Simulation summary

r2SCAN ΔSCF gives an O atom (neighbours Ga at 1.86 Å (which has 5 O), In at 2.10 Å (5 O), In at 2.10 Å (5 O); 2.57 Å from the defect) at an O vacancy (charge 0; the missing O was bonded to 3 In and 1 Zn; nearest metals In at 1.4 Å, In at 2.0 Å, In at 2.7 Å, Zn at 2.7 Å and Ga at 3.1 Å) in amorphous InGaZnO4 (cooled at 3 K/ps) (remark: not checked against measurements; a learned potential made the glass; it may ionize in a larger cell) an O 1s binding energy relative to the average for oxygen in the defect-free film of -0.47 eV.